α-cristobalite SiO<sub>2</sub>(101) surface with 4.9 single silanol groups per nm², intact adsorbed Hf(OiPr)4, surface concentration Γ = 0.61 nm⁻² by r²SCAN on r²SCAN+rVV10 geometries (remark: at best metastable, as a reacted form is lower) → adsorbate-induced VL shift vs. the surface before adsorption -0.30 eV
Si(100)-(2×1), with one OH and one H on each dimer, and every OH on the same side of the row, reacted acetone (turned into C3H7O (with H from the slab, on Si)), coverage 0.85 per nm² by r²SCAN on r²SCAN+rVV10 geometries (remark: other products may be lower) → adsorbate-induced VL shift vs. the surface before adsorption -0.09 eV
hydroxylated α-Al2O3(0001), with 15.3 bridging OH per nm², intact adsorbed BMe3, coverage 0.73 per nm² by r²SCAN on r²SCAN+rVV10 geometries → adsorbate-induced VL shift vs. the surface before adsorption 0.61 eV
β-Si<sub>3</sub>N<sub>4</sub>(0001) (6.0 NH<sub>2</sub>/nm², 6.0 NH/nm²), reacted HCHO (turned into CH4NO (with NH2 from the slab, on Si)), surface concentration Γ = 0.67 nm⁻² by r²SCAN on r²SCAN+rVV10 geometries (remark: other products may be lower) → adsorbate-induced VL shift vs. the surface before adsorption 0.26 eV
bare monoclinic HfO2(-111), reacted HCl (split into Cl (on Hf) and H (on O)), coverage 0.76 per nm² by r²SCAN on r²SCAN+rVV10 geometries (remark: other products may be lower) → adsorbate-induced VL shift vs. the surface before adsorption 0.09 eV